Simulation summary

We ran rSCAN on tetragonal HfTaGe2 (P4/mmm, tetragonal) and found that its N(E) within ~0.2 eV of EF is 0.478 states/eV per atom and its mean Fermi speed is 5.319 10⁵ m/s.
When white tin (Sn) is calculated with DFT (PBE), the N(E) within ~0.2 eV of EF is 0.495 states/eV per atom and the mean Fermi speed is 12.45 10⁵ m/s.
When CdHgO2 (P4/mmm) (+0.75% uniaxial strain along [100]) is calculated with r²SCAN+SOC, the N(E) within ~0.2 eV of EF is 0.142 states/eV per atom.
We ran r²SCAN+rVV10 on orthorhombic CoNi2Si6 (Immm, orthorhombic) (+1% axial strain in the [010] direction) and found that its N(E) within ~0.2 eV of EF is 0.126 states/eV per atom.
We ran WC on monoclinic PtPdNi2Ge4 (Pm, monoclinic) ((001) plane strained biaxially by +2%, remaining dimensions unchanged) (remark: doubtful: the average over energy may be far from the value at the Fermi level itself, and can even change the other way) and found that its N(E) within ~0.2 eV of EF is 0.315 states/eV per atom.
When zinc blende GaBi (F-43m, cubic) is calculated with DFT (PBE), the N(E) within ~0.2 eV of EF is 0.129 states/eV per atom.
We ran r2SCAN meta-GGA on monoclinic ZrNbMo2N4 (P2/m, monoclinic) (+1.5% biaxial strain parallel to (001)) and found that its N(E) within ~0.2 eV of EF is 0.331 states/eV per atom, its elastic strain energy is 8.896 meV atom⁻¹ and its mean biaxial stress (tension positive) is 8.409 GPa.
When Heusler LuCu2In is calculated with DFT (PBE), the N(E) within ~0.2 eV of EF is 0.351 states/eV per atom and the mean Fermi speed is 7.175 10⁵ m/s.
We ran r2SCAN meta-GGA on orthorhombic TaW (Cmmm, orthorhombic) and found that its N(E) within ~0.2 eV of EF is 0.724 states/eV per atom and its mean Fermi speed is 6.564 10⁵ m/s.
We ran DFT (PBEsol) on hexagonal CoSe (P63/mmc, hexagonal) (P = 2 GPa) and found that its N(E) within ~0.2 eV of EF is 0.902 states/eV per atom and its mean Fermi speed is 3.256 10⁵ m/s.
When rhombohedral Hf4WSi5 (R-3m, rhombohedral) is calculated with r²SCAN+SOC (remark: doubtful), the N(E) within ~0.2 eV of EF is 0.225 states/eV per atom.
When orthorhombic TaVO4 (Cmmm, orthorhombic) is calculated with DFT (PBEsol), the N(E) within ~0.2 eV of EF is 0.553 states/eV per atom, the spin polarization near EF is 88.23 % and the highest spin moment of any atom is 1.672 μB.
We ran LDA (VWN) on tetragonal MgCu6Zn (P4/mmm, tetragonal) and found that its N(E) within ~0.2 eV of EF is 0.290 states/eV per atom.
When orthorhombic Ag3Cu3Sn2 (Pmm2, orthorhombic) (+1% biaxial strain parallel to (001)) is calculated with DFT (PBEsol), the N(E) within ~0.2 eV of EF is 0.266 states/eV per atom and the mean biaxial stress (tension positive) is 1.011 GPa.
When rhombohedral NaZrS2 (R3m, rhombohedral) is calculated with DFT (PBE), the N(E) within ~0.2 eV of EF is 0.415 states/eV per atom, the mean Fermi speed is 4.800 10⁵ m/s, the Hill shear modulus is 30.64 GPa, the Hill Young's modulus EH is 78.45 GPa, the elastic stiffness constant C11 is 117.5 GPa and the elastic stiffness constant C12 is 36.84 GPa.
We ran DFT (PBEsol) on monoclinic BaFe2P2Br2 (C2/m, monoclinic) (remark: doubtful) and found that its N(E) within ~0.2 eV of EF is 0.369 states/eV per atom and its spin polarization near EF is 21.87 %.
We ran DFT (PBEsol) on a two-dimensional (2D) nanosheet of FeSbSe4 (remark: not the ground state) and found that its N(E) within ~0.2 eV of EF is 0.737 states/eV per atom, its spin polarization near EF is -38.29 % and its highest spin moment of any atom is 1.732 μB.
We ran r2SCAN meta-GGA on orthorhombic W3GeSi5 (Fmm2, orthorhombic) (-2% axial strain in the [001] direction) (remark: doubtful) and found that its N(E) within ~0.2 eV of EF is 0.071 states/eV per atom.
We ran DFT (PBE) on tetragonal Na4VO4 (I-4, tetragonal) and found that its N(E) within ~0.2 eV of EF is 0.204 states/eV per atom.
We ran r2SCAN meta-GGA on AuO2 (I41/amd) and found that its N(E) within ~0.2 eV of EF is 0.329 states/eV per atom.
When hcp Hf (P63/mmc, hexagonal) is calculated with r2SCAN meta-GGA, the N(E) within ~0.2 eV of EF is 0.672 states/eV per atom.
When orthorhombic WMoN2 (Pmm2, orthorhombic) (-0.75% axial strain in the [100] direction) is calculated with LAK, the N(E) within ~0.2 eV of EF is 0.509 states/eV per atom and the mean Fermi speed is 5.565 10⁵ m/s.
When rhombohedral HgSnSe2 (R-3m, rhombohedral) is calculated with r²SCAN+rVV10, the N(E) within ~0.2 eV of EF is 0.381 states/eV per atom and the mean Fermi speed is 6.261 10⁵ m/s.
When orthorhombic Hf2ZrTiN4 (Cmmm, orthorhombic) ([001]–[010] shear strain: +5.4%) is calculated with r2SCAN meta-GGA, the N(E) within ~0.2 eV of EF is 0.345 states/eV per atom.
When Fe4Co3Pd (Im-3m) (+3% uniaxial strain along [111], other dimensions held) is calculated with DFT-LDA, the N(E) within ~0.2 eV of EF is 1.206 states/eV per atom, the spin polarization near EF is -75.12 %, the highest spin moment of any atom is 2.660 μB, the elastic strain energy is 11.69 meV atom⁻¹ and the stress along the uniaxial loading direction (positive for tension) is 10.87 GPa.
When orthorhombic AgInH2O2 (Amm2, orthorhombic) is calculated with rev-vdW-DF2, the N(E) within ~0.2 eV of EF is 0.007 states/eV per atom.
We ran r2SCAN meta-GGA on monoclinic PtPd4NiSi3 (Pm, monoclinic) and found that its N(E) within ~0.2 eV of EF is 0.230 states/eV per atom.
We ran DFT (PBE) on tetragonal RbMoRuAs2 (I-4m2, tetragonal) (+1.6% axial strain in the [110] direction) and found that its N(E) within ~0.2 eV of EF is 0.620 states/eV per atom, its elastic strain energy is 0.819 meV atom⁻¹ and its stress along the uniaxial loading direction (positive for tension) is 0.998 GPa.
We ran DFT (PBE) on cubic PtO2 (Fm-3m, cubic) and found that its N(E) within ~0.2 eV of EF is 0.548 states/eV per atom, its mean Fermi speed is 4.820 10⁵ m/s and its energy difference ΔE vs. the rutile-type polymorph is 397.0 meV atom⁻¹.
When cubic Sc6MgCdC2 (Fm-3m, cubic) (+1.5% biaxial strain parallel to (001)) is calculated with DFT (PBEsol), the N(E) within ~0.2 eV of EF is 1.284 states/eV per atom, the elastic strain energy is 2.730 meV atom⁻¹ and the mean biaxial stress (tension positive) is 2.060 GPa.
We ran DFT (PBE) on rhombohedral RhCu5Al2 (R-3m, rhombohedral) and found that its N(E) within ~0.2 eV of EF is 0.312 states/eV per atom.
When monoclinic SnSi3CGe3 (Pm, monoclinic) is calculated with r2SCAN meta-GGA, the N(E) within ~0.2 eV of EF is 0.118 states/eV per atom.